Q: What does B3LYP-D4/C-PCM give for the second transition state in the aqueous cleavage of the Ti-O bond of Ti(OH)3-OTi(OH)3 (a cluster model of TiO2) by F⁻ (6 further explicit waters, etchant at 1 mol/L, a path on which the metal first binds the new group; at this point: Ti-O breaks)?
A: The Ti–O distance to the leaving group is 2.793 Å and the modulus of the imaginary frequency ωi is 78 1/cm.

Q: What does rev-vdW-DF2 give for TaCp(CO)3 adsorbed on N-terminated ε-TaN(10-11) (remark: some starts fell apart, so it may be short-lived)?
A: The longest C–O bond in the adsorbed species is 1.43 Å.

Q: What does DD-r2SCAN give for O on P's site next to Si on In's site in zinc-blende InP in F-43m (in its lowest form at each charge)?
A: The min eig(Pij), elastic dipole tensor, q = +2, EF − E_VBM = 0 (positive for expansion) is -11.1 eV, the elastic dipole P_mid (intermediate eigenvalue, positive for outward expansion of the crystal), charge +2, EF = VBM is -3.4 eV and the maximum eigenvalue of the elastic dipole tensor Pij for q = +2 and EF = E_VBM (positive = expansive) is -1.6 eV.

Q: What does r2SCAN give for a Zn atom (neighbours O at 1.96, 1.98, 1.98, 2.02 and 2.36 Å; nearest metal Ga at 3.07 Å; 2.06 Å from the defect) at an O vacancy with one H 3.6 Å away (charge 0; as H on metal; the missing O was bonded to 2 Ga and 1 Zn; the metals nearest to the vacant site are Ga at 1.6 Å, Ga at 1.8 Å, Zn at 2.1 Å, Ga at 3.2 Å and Ga at 3.3 Å) in Ga-Zn-O in the amorphous phase (Ga:Zn at. ratio 2:1) (remark: not checked against measurements; a learned potential made the glass; the isotropic part lacks core polarization; this form is never the stable one in HSE06)?
A: The isotropic ⁶⁷Zn hyperfine coupling constant is -5.1 MHz, the principal ⁶⁷Zn hyperfine coupling constant of smallest magnitude is -4.7 MHz, the ⁶⁷Zn hyperfine principal value (intermediate in magnitude) is -5.2 MHz and the principal ⁶⁷Zn hyperfine coupling constant of largest magnitude is -5.4 MHz.

Task: estimate the RPBE on rescaled r2SCAN geometries result for cleavage fracture on (11-20) planes in bismuth in R-3m (A7 structure, cut between atomic planes 2.27 Å apart) (remark: not checked against measurements).
Answer: rigid W_sep (both faces together, unrelaxed) 0.967 J/m2 and critical stress σc for rigid cleavage, estimated at the r²SCAN peak-stress opening 6.22 GPa

Task: estimate the PBEsol ΔSCF on HSE06 geometries result for a Hf atom (bonded to 6 O at 1.97 to 2.41 Å; 4.3 Å from the defect's centre; 0.7 Å into the amorphous SiO2 from the SiO2/Hf0.5Zr0.5O2 interface nearest the channel's lower face) at interstitial H (charge +1; 2.8 Å into the amorphous SiO2 from the SiO2/Hf0.5Zr0.5O2 interface nearest the channel's lower face) in a stack of Hf0.5Zr0.5O2/SiO2 on Si(001) (remark: atoms' shifts narrowly missed their lab check; one small model of the interface; without the defect, a final state kept from drawing electrons into an empty level; a final state kept from drawing electrons into an empty level; the frozen core made Hf's shifts 21% too large in test molecules).
Answer: XPS binding-energy shift of Hf 4f from the same atom's defect-free value 0.31 eV, Hf 4f core-level shift in the initial-state approximation, with respect to the same atom in the absence of the defect 0.33 eV and Hf 4f ΔBE, final-state part (with defect minus without, same atom) -0.02 eV

Task: estimate the HSE06 result for substitutional selenium on the oxygen site (SeO) in monoclinic zirconium dioxide in P21/c (on the O site with 3 Zr neighbours at a mean 2.09 Å, net spin 0 μB at charge +8 and 1 μB at charge +7) (remark: it has rearranged away from the named sites; one charge is never the lowest (negative U); an unsure charge correction; such barriers missed their lab check, and real ones can be far lower).
Answer: classical electron capture barrier at charge +8 from the configuration coordinate diagram 1.90 eV and Eb (Marcus), electron capture, q = +8 0.52 eV

Task: estimate the optB86b-vdW on r2SCAN geometries result for interstitial Rh in V2AlC in P63/mmc (remark: not checked against measurements).
Answer: heat of solution of Rh from bulk rhodium 2.03 eV

Task: estimate the ωB97M-V//ωB97X-D3(BJ) result for the gas-phase protolysis MoO2I2 + (CH3)2NNH2 → MoO2(CH3N(CH3)NH)I + HI (remark: this method missed its lab check on activation energies).
Answer: singlet TS enthalpy relative to isolated reactants (T = 298 K) 1.0 kJ/mol

Q: What does LAK on r2SCAN geometries give for an O atom (bonded to 1 In, 1 Ga and 2 Zn; 3.81 Å from the defect) at an O vacancy holding two H (charge +2; as one H on metal and a hydroxyl; the missing O was bonded to 2 Ga and 2 Zn; nearest metals Zn at 1.5 Å, Ga at 1.9 Å, Zn at 2.2 Å, Ga at 2.3 Å and Ga at 3.3 Å) in amorphous In-Ga-Zn-O (In:Ga:Zn = 1:3:2) (remark: such values missed their lab check; a learned potential made the glass)?
A: The ¹⁷O NMR quadrupolar coupling parameter C_Q is 2.58 MHz.

Q: What does HISS give for a pair made of hydrogen at an interstitial site and substitutional nitrogen on the oxygen site (H(i)–N(O)) in bixbyite indium(III) oxide in Ia-3 (net spin 1 μB at charge +3 and 0 μB at charge +2, in a metastable form at charge +3) (remark: it has rearranged away from the named sites; one charge is never the lowest (negative U); the pair isn't bound at some charges; such values missed their lab check)?
A: The Franck–Condon shift dFC in charge state +3, from the geometry of charge state +2 is 1.41 eV and the Franck–Condon shift dFC in charge state +2, from the geometry of charge state +3 is 1.53 eV.

Q: What does r2SCAN give for C on O's site next to a vacancy of O in α-Al2O3 in R-3c (charge -1, C1 symmetry, local vibrational mode: the highest of 2) (remark: its lab check passed, but had no case like this)?
A: The harmonic vibrational frequency shift on substituting ¹³C for the defect's ¹²C is -34.0 1/cm.

Task: estimate the r2SCAN with semicore states result for an In atom (bonded to 5 O at 2.05 to 2.22 Å) in amorphous In-Zn oxide (In:Zn = 5:1) (defect-free, quenched sample 7) (remark: such values missed their lab check, which had only other elements; a learned potential made the glass).
Answer: ¹¹⁵In quadrupole coupling C_Q (eQV_zz/h) -236 MHz

Q: What does HSE06 on r2SCAN geometries give for a Ga atom (bonded to 5 O; 3.79 Å from the defect) at interstitial H (charge +1; as a hydroxyl; nearest metals Ga at 2.5 Å, Ga at 2.6 Å, Ga at 2.6 Å, Ga at 3.1 Å and Ga at 3.2 Å) in amorphous In-Ga-Zn-O (In:Ga:Zn = 1:4:1) (remark: such values missed their lab check; a learned potential made the glass)?
A: The gallium-71 quadrupolar coupling C_Q is 11.4 MHz.

Q: What does LAK on r2SCAN geometries give for an O atom (bonded to 2 In and 1 Ga; 2.98 Å from the defect) at an O vacancy holding one H (charge -1; as H on metal; the missing O was bonded to 3 In and 1 Ga; nearest metals In at 1.6 Å, Ga at 1.7 Å, In at 2.4 Å, In at 2.4 Å and Ga at 3.6 Å) in In-Ga-O in the amorphous phase (In:Ga at. ratio 1:1) (remark: such values missed their lab check; a learned potential made the glass; metals trap two of the electrons, and in HSE06 such forms are almost never as stable as charge +1)?
A: The ¹⁷O NMR quadrupolar coupling parameter C_Q is 4.87 MHz.

Task: estimate the r2SCAN ΔSCF result for a pair made of substitutional fluorine on the oxygen site and substitutional boron on the silicon site (FO–BSi) in hafnium orthosilicate in I41/amd (charge 0, atom: B with 3 O at 1.39 to 1.40 Å, part of the defect) (remark: such values missed their lab check, which had only other elements).
Answer: ΔEB(B 1s) relative to B_Si (q = -1) 0.46 eV, initial-state contribution to the B 1s core-level shift relative to substitutional B on the Si site in charge state -1 0.28 eV and final-state contribution to the B 1s core-level shift relative to B on the Si site in charge state -1 0.18 eV